crystal; case; theory; remark; mean on-site electrostatic potential of layer 2 with respect to that of layer 1 (layers labeled from the bottom) [mV]; mean on-site electrostatic potential of layer 3 with respect to that of layer 2 (layers labeled from the bottom) [mV]; mean on-site electrostatic potential of layer 4 with respect to that of layer 3 (layers labeled from the bottom) [mV]; mean on-site electrostatic potential of layer 5 with respect to that of layer 4 (layers labeled from the bottom) [mV]
5-layer stack of H-MoTe2 in AbA BcB AbA BcB CaC stacking; site order: bottom to top, uppercase = anion; HSE06 on r²SCAN+rVV10 geometries; not checked against measurements; -41.3; 49.2; -51.9; -59.7